## LaCuSn2 (Cmcm)
r²SCAN results
electronic density of states N(E$_F$) with SO coupling: 0.25 per eV per atom

## C14 NdRe$_2$
r²SCAN results
electronic density of states N(E$_F$) with SO coupling: 0.82 per eV per atom